Ba3Sc2Ge4O14 (space group C2) by r²SCAN → volume 15 Å³ per atom
Y2Pd3CuSn4 (space group P-4m2, #115) by r²SCAN → volume 21 Å³ per atom
Cs2Rb4Zn2O5 (space group C2/m, #12) by r²SCAN → volume 23 Å³ per atom
Zr4CuO2 (space group Cmcm) by r²SCAN → volume 15 Å³ per atom
Rh2WGa (space group P4/mmm, #123) by r²SCAN → volume 14 Å³ per atom
Ta5Mn24 (space group I-43m, #217) by r²SCAN → volume 14 Å³ per atom
LaPd4As2 (space group P42/mnm) by r²SCAN → volume 18 Å³ per atom
CeAuSiH (space group P-3m1, #164) by r²SCAN → volume 17 Å³ per atom